Calculated properties

According to r2SCAN meta-GGA, Ba2Mn2FeCoP4 (space group C222, #21) (remark: doubtful: a missing or small moment may come from starting with too little spin, or none) has an average distance d_avg from Co to the 4 nearest atoms of 2.209 Å.